Calculated properties

aluminum nitride (P63mc, #186), I_1 stacking fault on (0001), periodic images 47 Å apart by HSE06 on r2SCAN geometries -> calculated band gap reduction 0.051 eV, ΔE_VBM (E_VBM minus that of the perfect crystal) 0.011 eV, conduction-band-edge shift with respect to the defect-free crystal, ΔE_CBM -0.041 eV, calculated band gap of the perfect crystal 5.596 eV
germanium (P63/mmc, #194), four-layer cubic inclusion on (0001), both boundaries taken together, periodic images 59 Å apart by r2SCAN meta-GGA (remark: not checked against measurements; a shift away from the gap comes only from the repetition) -> calculated band gap reduction -0.030 eV, ΔE_VBM (E_VBM minus that of the perfect crystal) -0.021 eV, conduction-band-edge shift with respect to the defect-free crystal, ΔE_CBM 0.008 eV
indium antimonide (F-43m, #216), (111) CTB, rotational twin, 2% biaxial compressive strain in-plane, periodic images 34 Å apart by TASK on r2SCAN geometries (remark: not checked against measurements; a shift away from the gap comes only from the repetition) -> calculated band gap reduction -0.003 eV, ΔE_VBM (E_VBM minus that of the perfect crystal) 0.005 eV, conduction-band-edge shift with respect to the defect-free crystal, ΔE_CBM 0.009 eV
boron nitride (P63mc, #186), deformation-type intrinsic stacking fault (I2) on (0001), periodic images 50 Å apart by TASK on r2SCAN geometries (remark: not checked against measurements) -> calculated band gap reduction 0.029 eV, ΔE_VBM (E_VBM minus that of the perfect crystal) 0.003 eV, conduction-band-edge shift with respect to the defect-free crystal, ΔE_CBM -0.026 eV
carbon (Fd-3m, #227), hexagonal stacking inclusion, four layers thick, on (111), both boundaries taken together, periodic images 51 Å apart by HSE06 on r2SCAN geometries (remark: not checked against measurements; a shift away from the gap comes only from the repetition) -> calculated band gap reduction 0.075 eV, ΔE_VBM (E_VBM minus that of the perfect crystal) 0.114 eV, conduction-band-edge shift with respect to the defect-free crystal, ΔE_CBM 0.038 eV
beryllium selenide (F-43m, #216), intrinsic SF on (111), periodic images 51 Å apart by HSE06 on r2SCAN geometries (remark: a shift away from the gap comes only from the repetition) -> calculated band gap reduction -0.015 eV, ΔE_VBM (E_VBM minus that of the perfect crystal) 0.018 eV, conduction-band-edge shift with respect to the defect-free crystal, ΔE_CBM 0.034 eV
zinc sulfide (F-43m, #216), (111) ESF, periodic images 50 Å apart by TASK on r2SCAN geometries (remark: not checked against measurements; a shift away from the gap comes only from the repetition) -> calculated band gap reduction -0.008 eV, ΔE_VBM (E_VBM minus that of the perfect crystal) 0.004 eV, conduction-band-edge shift with respect to the defect-free crystal, ΔE_CBM 0.013 eV
silicon carbide (P63mc, #186), single Shockley stacking fault (1SSF) (1,3) on the (0001) plane, 4H polytype, Zhdanov notation read towards the Si face, fault repeat distance 50 Å by TASK on r2SCAN geometries (remark: not checked against measurements) -> calculated band gap reduction 0.186 eV, ΔE_VBM (E_VBM minus that of the perfect crystal) 0.016 eV, conduction-band-edge shift with respect to the defect-free crystal, ΔE_CBM -0.170 eV
cadmium sulfide (F-43m, #216), hexagonal stacking inclusion, four layers thick, on (111), both boundaries taken together, periodic images 54 Å apart by r2SCAN meta-GGA (remark: not checked against measurements; a shift away from the gap comes only from the repetition) -> calculated band gap reduction 0.006 eV, ΔE_VBM (E_VBM minus that of the perfect crystal) 0.021 eV, conduction-band-edge shift with respect to the defect-free crystal, ΔE_CBM 0.015 eV
cadmium selenide (F-43m, #216), (110) antiphase domain boundary with a lateral shift, rigidly shifted along the boundary plane from the ideal structure, periodicity 30 Å by r2SCAN meta-GGA (remark: not checked against measurements; a shift away from the gap comes only from the repetition) -> calculated band gap reduction 0.039 eV, ΔE_VBM (E_VBM minus that of the perfect crystal) 0.101 eV, conduction-band-edge shift with respect to the defect-free crystal, ΔE_CBM 0.062 eV
aluminum arsenide (F-43m, #216), three-layer twin on (111), both boundaries taken together, periodic images 59 Å apart by r2SCAN meta-GGA (remark: not checked against measurements; a shift away from the gap comes only from the repetition) -> calculated band gap reduction -0.013 eV, ΔE_VBM (E_VBM minus that of the perfect crystal) 0.018 eV, conduction-band-edge shift with respect to the defect-free crystal, ΔE_CBM 0.031 eV
Si (Fd-3m), intrinsic stacking fault on (111), under 3% compressive strain along the plane's normal, counting the work against that constant stress, repeated every 52 Å by r2SCAN meta-GGA (remark: not checked against measurements; a shift away from the gap comes only from the repetition) -> calculated band gap reduction 0.000 eV, ΔE_VBM (E_VBM minus that of the perfect crystal) -0.011 eV, conduction-band-edge shift with respect to the defect-free crystal, ΔE_CBM -0.011 eV
BeO (P63mc), I1 stacking fault on (0001), repeated every 50 Å by TASK on r2SCAN geometries (remark: not checked against measurements) -> calculated band gap reduction 0.025 eV, ΔE_VBM (E_VBM minus that of the perfect crystal) 0.007 eV, conduction-band-edge shift with respect to the defect-free crystal, ΔE_CBM -0.018 eV
ZnSe (F-43m), antiphase boundary on (110), after sliding sideways from the ideal structure, under 3% compressive strain along the plane's normal, counting the work against that constant stress, repeated every 30 Å by r2SCAN meta-GGA (remark: not checked against measurements) -> calculated band gap reduction 0.973 eV, ΔE_VBM (E_VBM minus that of the perfect crystal) 0.623 eV, conduction-band-edge shift with respect to the defect-free crystal, ΔE_CBM -0.350 eV
CdTe (F-43m), intrinsic stacking fault on (111), under 3% tensile strain along the plane's normal, counting the work against that constant stress, repeated every 43 Å by r2SCAN meta-GGA (remark: not checked against measurements; a shift away from the gap comes only from the repetition) -> calculated band gap reduction -0.004 eV, ΔE_VBM (E_VBM minus that of the perfect crystal) 0.003 eV, conduction-band-edge shift with respect to the defect-free crystal, ΔE_CBM 0.007 eV
indium nitride (P63mc, #186), deformation-type intrinsic stacking fault (I2) on (0001), ε_⊥ = −3% (tension positive), energies as enthalpies at the resulting constant normal stress, period 50 Å by TASK on r2SCAN geometries (remark: not checked against measurements) -> calculated band gap reduction 0.079 eV, ΔE_VBM (E_VBM minus that of the perfect crystal) 0.026 eV, conduction-band-edge shift with respect to the defect-free crystal, ΔE_CBM -0.052 eV